Simulation summary

bare W(110), surface W atom (bonded to H and 10 W, and to Si of the adsorbate; level with the adsorbate-free surface's top heavy atom; one of 2 alike) beside the adsorbed product of the step SiH2* → SiH* + H* (earlier: SiH4 dissociates at its bond to H, then the fragment gives H to the face), coverage 0.88 per nm² by r²SCAN+rVV10 (remark: the product may have lower forms) → W–H bond length 1.98 Å, shortest W-W bond distance 2.69 Å, longest W–W bond length 3.32 Å, d(W–Si_ads) 2.46 Å